{"compound": "FeSi2", "space_group": "C2/m", "method": "DFT-r2SCAN", "μ_Fe [μ_B]": 0.13}
{"compound": "GdS2Tl", "space_group": "P6_3/mmc", "method": "r2SCAN+rVV10 shifted to the HSE06 gap", "static refractive index n(0)": 2.61, "ε_inf": 6.80, "589 nm refractive index": 2.80, "long-wavelength refractive-index anisotropy": 0.052, "birefringence at a wavelength of 589 nm": 0.060, "absorption threshold for vertical transitions at α = 1 μm⁻¹ [eV]": 3.16}
{"compound": "CdO4Rb6", "space_group": "P6_3mc", "method": "DFT-r2SCAN", "mean atomic volume [Å3/atom]": 22.5}
{"compound": "Au3IrMg4", "space_group": "P4/mmm", "method": "DFT-r2SCAN", "plasma frequency ωp [eV]": 6.41, "root-mean-square Fermi velocity [×10⁵ m/s]": 10.3, "product of resistivity and mean free path [×10⁻¹⁶ Ω m²]": 12.9, "smallest principal plasma frequency [eV]": 6.23, "maximum plasma energy ħω_p [eV]": 6.50, "resistivity × MFP along the best axis [×10⁻¹⁶ Ω m²]": 12.6}
{"compound": "Bi3InS6", "space_group": "Cmc21", "method": "r2SCAN+rVV10", "splitting of the top two valence bands [eV]": 0.00}
{"compound": "AuZnIn2", "space_group": "Amm2", "method": "DFT-r2SCAN", "G-modulus [GPa]": 22.3, "E-modulus [GPa]": 60.3, "Poisson's ratio (μ)": 0.35, "theoretical density [g/cm3]": 9.83, "bulk modulus B [GPa]": 64.1, "AU": 0.84}
{"compound": "NiO3Se", "space_group": "Pnma", "method": "r2SCAN+U shifted to the HSE06 gap", "refractive index na at 589 nm": 2.02, "refractive index along the b axis at 589 nm": 2.18, "real part of the refractive index for E ∥ c at 589 nm": 2.16}
{"compound": "WPd2Pt", "space_group": "P4mm", "method": "DFT-r2SCAN", "ħω_p (intraband, unscreened) [eV]": 6.56, "minimum Drude plasma frequency over polarization directions [eV]": 5.17, "−Re(ε)/Im(ε) at a wavelength of 633 nm": 0.21, "solar absorptance αs (opaque) [%]": 31, "visible light transmission (VLT) through a 10 nm film [%]": 15, "spectral width of the hyperbolic regime [eV]": 0.00}
{"compound": "Ni5P3Y2", "space_group": "Cmc2_1", "method": "DFT-r2SCAN", "mean atomic volume [Å3/atom]": 14.4}
{"compound": "Pd8AgTe2", "space_group": "Cm", "method": "DFT-r2SCAN", "mean Bader charge on palladium atoms [e]": -0.12, "mean Bader charge on silver atoms [e]": 0.10, "mean Bader charge on tellurium atoms [e]": 0.42}
{"compound": "C10H12AgN3O6", "space_group": "P-1", "method": "r2SCAN+rVV10", "electron effective mass along a direction 5° from [01−1] [m0]": 1.4, "electron effective mass along a direction 11° from [011] [m0]": 12, "effective mass of electrons at an angle of 8° to the normal of the (100) plane [m0]": 40}
{"compound": "K2Mn2CrO6", "space_group": "C2", "method": "r2SCAN+U", "mean atomic volume [Å3/atom]": 12.8}
{"compound": "InO5PV", "space_group": "P-1", "method": "r2SCAN+U", "Vzz(In) [×10²¹ V/m²]": -20.4, "indium electric field gradient (EFG) asymmetry parameter": 0.65, "absolute value of eQV_zz/h at the indium nucleus [MHz]": 381, "highest nuclear quadrupole resonance frequency of indium [MHz]": 61.3, "Vzz(V) [×10²¹ V/m²]": -8.31, "vanadium electric field gradient (EFG) asymmetry parameter": 0.09}
{"compound": "C40H24F4N2O8Ru2", "space_group": "P-1", "method": "r2SCAN+rVV10", "net magnetic moment μ [Bohr magnetons per atom]": 0.01}
{"compound": "MoSi2", "space_group": "Pnma", "method": "DFT-r2SCAN", "electronic DOS at the Fermi energy [per eV per atom]": 0.075}
{"compound": "Ba3CuSi2", "space_group": "Pnma", "method": "DFT-r2SCAN", "dNN(Cu–Si) [Å]": 2.51, "dNN(Ba–Si) [Å]": 3.26, "dNN(Ba–Cu) [Å]": 3.27}
{"compound": "CCoMoSi2Y2", "space_group": "Cm", "method": "DFT-r2SCAN", "resistivity × MFP, worst axis [×10⁻¹⁶ Ω m²]": 24.3}
{"compound": "Br4HPu", "space_group": "P-1", "method": "r2SCAN+rVV10", "Pu 6d orbital occupancy per atom": 1.8, "Pu 5f orbital occupancy per atom": 5.3, "plutonium 5f band centre (filled states only, valence band top at zero) [eV]": -0.65, "H 1s orbital occupancy per atom": 0.6, "hydrogen 1s band centre (filled states only, valence band top at zero) [eV]": -6.29, "Br 4p orbital occupancy per atom": 5.2}
{"compound": "Mn22SiC6", "space_group": "Fm-3m", "method": "DFT-r2SCAN", "plasma frequency ωp [eV]": 1.07, "root-mean-square Fermi velocity [×10⁵ m/s]": 0.77, "product of resistivity and mean free path [×10⁻¹⁶ Ω m²]": 35.7}
{"compound": "CaSe6Y5", "space_group": "C2/m", "method": "DFT-r2SCAN", "ε2^inter(0.5 eV)": 57, "ε2^inter(0.75 eV)": 11, "ε2^inter(1 eV)": 4.3, "ε2^inter(1.25 eV)": 2.5, "ε2^inter(1.5 eV)": 1.9, "ε2^inter(2 eV)": 1.3}
{"compound": "FeIr2", "space_group": "Cmcm", "method": "DFT-r2SCAN", "resistivity × MFP, worst axis [×10⁻¹⁶ Ω m²]": 14.6}
{"compound": "Ag7Hf6F31", "space_group": "R-3", "method": "DFT-r2SCAN", "mean atomic volume [Å3/atom]": 12.3}
{"compound": "Ba3NiC4", "space_group": "C2/m", "method": "DFT-r2SCAN", "C11 [GPa]": 122, "C12 [GPa]": 17.7, "C13 [GPa]": 43.7, "C22 [GPa]": 73.0, "C23 [GPa]": 25.0, "C33 [GPa]": 67.5}
{"compound": "Sr2Pt5Ge4", "space_group": "Fmmm", "method": "DFT-r2SCAN", "average atomic basin volume of strontium from Bader analysis [Å3]": 18.8, "average atomic basin volume of platinum from Bader analysis [Å3]": 23.3, "average atomic basin volume of germanium from Bader analysis [Å3]": 16.7}
{"compound": "LaSi2Zn", "space_group": "I4_1/amd", "method": "DFT-r2SCAN", "ħω_p (intraband, unscreened) [eV]": 3.43, "minimum Drude plasma frequency over polarization directions [eV]": 2.56, "energy of the lowest-lying plasmon [eV]": 14.83, "−Re(ε)/Im(ε) at a wavelength of 633 nm": 0.28, "solar absorptance αs (opaque) [%]": 38, "visible light transmission (VLT) through a 10 nm film [%]": 22}
{"compound": "F2La2N", "space_group": "P-3m1", "method": "r2SCAN+rVV10", "average atomic basin volume of lanthanum from Bader analysis [Å3]": 20.4, "average atomic basin volume of nitrogen from Bader analysis [Å3]": 16.9, "average atomic basin volume of fluorine from Bader analysis [Å3]": 13.3}
{"compound": "Tl6OsF12", "space_group": "P-1", "method": "DFT-r2SCAN", "valence band edge splitting ΔEv between spin channels [eV]": 0.66, "spin splitting between the conduction band edges [eV]": 0.03}
{"compound": "Nb2ScSi2", "space_group": "P4/mbm", "method": "DFT-r2SCAN", "mean atomic volume [Å3/atom]": 16.4}
{"compound": "Ga4In2Sr3", "space_group": "C2/m", "method": "DFT-r2SCAN", "reflectance dip wavelength [nm]": 510, "reflectance at the dip minimum [%]": 36}
{"compound": "IrNi5Sc6", "space_group": "Cmmm", "method": "DFT-r2SCAN", "reflectivity for light of wavelength 450 nm [%]": 36, "reflectivity for light of wavelength 550 nm [%]": 32, "reflectivity for light of wavelength 633 nm [%]": 42, "reflectivity for light of wavelength 650 nm [%]": 45}
{"compound": "Be2Sn2As3P", "space_group": "C2", "method": "DFT-r2SCAN", "C46 [GPa]": -1.4}
{"compound": "Sc4Zr3O12", "space_group": "P-1", "method": "r2SCAN with spin–orbit coupling", "valence-band spin-splitting energy [meV]": 0.00, "VB spin-splitting coefficient α [eV Å]": 0.00, "conduction-band spin splitting [meV]": 0.00, "SOC-induced spin-splitting parameter α (conduction band) [eV Å]": 0.00}